Task: estimate the r2SCAN result for Hf2TiZn (P4/mmm, #123).
Answer: elastic shear modulus 37.8 GPa, Young's modulus E 102 GPa, Poisson's ratio ν 0.35, volumetric mass density 10.2 g/cm^3, hydrostatic bulk modulus 112 GPa and Ranganathan–Ostoja-Starzewski anisotropy index 5.2

Task: estimate the r2SCAN result for MgSn2O3 (Pnma, #62).
Answer: elastic shear modulus 34.0 GPa, Young's modulus E 83.9 GPa, Poisson's ratio ν 0.23, volumetric mass density 5.47 g/cm^3, hydrostatic bulk modulus 47.1 GPa and Ranganathan–Ostoja-Starzewski anisotropy index 2.0

Task: estimate the r2SCAN+U result for Mg14CoAlO16 (Pmmm).
Answer: elastic shear modulus 127 GPa, Young's modulus E 304 GPa, Poisson's ratio ν 0.20, volumetric mass density 3.82 g/cm^3, hydrostatic bulk modulus 169 GPa and Ranganathan–Ostoja-Starzewski anisotropy index 0.12

Task: estimate the r2SCAN result for Cu3AsSeS3 (Cm, #8).
Answer: elastic shear modulus 33.1 GPa, Young's modulus E 86.9 GPa, Poisson's ratio ν 0.31, volumetric mass density 4.84 g/cm^3, hydrostatic bulk modulus 77.6 GPa and Ranganathan–Ostoja-Starzewski anisotropy index 0.81

Task: estimate the r2SCAN result for silver orthovanadate (C2/c, #15).
Answer: elastic shear modulus 13.3 GPa, Young's modulus E 37.5 GPa, Poisson's ratio ν 0.41, volumetric mass density 6.30 g/cm^3, hydrostatic bulk modulus 62.5 GPa and Ranganathan–Ostoja-Starzewski anisotropy index 1.6

Task: estimate the r2SCAN result for Bi2O2(SO4) (C2/c, #15).
Answer: elastic shear modulus 40.5 GPa, Young's modulus E 106 GPa, Poisson's ratio ν 0.31, volumetric mass density 7.68 g/cm^3, hydrostatic bulk modulus 90.9 GPa and Ranganathan–Ostoja-Starzewski anisotropy index 0.47

Q: What does r2SCAN give for Y2MnNi3Ge4 (P-4m2, #115)?
A: The elastic shear modulus is 59.2 GPa, the Young's modulus E is 152 GPa, the Poisson's ratio ν is 0.29, the volumetric mass density is 7.14 g/cm^3, the hydrostatic bulk modulus is 119 GPa and the Ranganathan–Ostoja-Starzewski anisotropy index is 0.29.

Q: What does r2SCAN give for ScZrCoZn (P4mm, #99)?
A: The elastic shear modulus is 56.6 GPa, the Young's modulus E is 144 GPa, the Poisson's ratio ν is 0.27, the volumetric mass density is 6.24 g/cm^3, the hydrostatic bulk modulus is 103 GPa and the Ranganathan–Ostoja-Starzewski anisotropy index is 0.22.

Q: What does r2SCAN give for La2Ir4CuSn3 (P-4m2, #115)?
A: The elastic shear modulus is 34.0 GPa, the Young's modulus E is 94.3 GPa, the Poisson's ratio ν is 0.39, the volumetric mass density is 11.6 g/cm^3, the hydrostatic bulk modulus is 137 GPa and the Ranganathan–Ostoja-Starzewski anisotropy index is 0.10.

Task: estimate the r2SCAN result for Ba3In2GeSi (Imm2, #44).
Answer: elastic shear modulus 21.6 GPa, Young's modulus E 53.8 GPa, Poisson's ratio ν 0.24, volumetric mass density 5.12 g/cm^3, hydrostatic bulk modulus 34.8 GPa and Ranganathan–Ostoja-Starzewski anisotropy index 0.43

Q: What does r2SCAN give for Sc2W3O12 (P2/c)?
A: The elastic shear modulus is 53.9 GPa, the Young's modulus E is 142 GPa, the Poisson's ratio ν is 0.32, the volumetric mass density is 6.75 g/cm^3, the hydrostatic bulk modulus is 131 GPa and the Ranganathan–Ostoja-Starzewski anisotropy index is 0.93.
When Sc2W3O12 (Pbcn) is measured, the density is 4.49 g/cm³.

Task: estimate the r2SCAN result for Ba2AgZn2 (C2/m).
Answer: elastic shear modulus 7.4 GPa, Young's modulus E 20.4 GPa, Poisson's ratio ν 0.37, volumetric mass density 5.39 g/cm^3, hydrostatic bulk modulus 25.1 GPa and Ranganathan–Ostoja-Starzewski anisotropy index 0.72

Task: estimate the r2SCAN result for KYbP2O7 (P21/c, #14).
Answer: elastic shear modulus 25.0 GPa, Young's modulus E 61.4 GPa, Poisson's ratio ν 0.23, volumetric mass density 3.82 g/cm^3, hydrostatic bulk modulus 35.6 GPa and Ranganathan–Ostoja-Starzewski anisotropy index 2.5

Q: What does r2SCAN give for Sc2CoAl4Si2 (I4/mmm, #139)?
A: The elastic shear modulus is 73.1 GPa, the Young's modulus E is 179 GPa, the Poisson's ratio ν is 0.23, the volumetric mass density is 3.52 g/cm^3, the hydrostatic bulk modulus is 109 GPa and the Ranganathan–Ostoja-Starzewski anisotropy index is 0.12.

Task: estimate the r2SCAN result for Rh2MnSb (I4/mmm).
Answer: elastic shear modulus 74.8 GPa, Young's modulus E 197 GPa, Poisson's ratio ν 0.32, volumetric mass density 10.4 g/cm^3, hydrostatic bulk modulus 183 GPa and Ranganathan–Ostoja-Starzewski anisotropy index 0.44

Task: estimate the r2SCAN result for Sc6Mg5Sn (Cmmm).
Answer: elastic shear modulus 31.5 GPa, Young's modulus E 79.6 GPa, Poisson's ratio ν 0.26, volumetric mass density 3.09 g/cm^3, hydrostatic bulk modulus 56.3 GPa and Ranganathan–Ostoja-Starzewski anisotropy index 5.2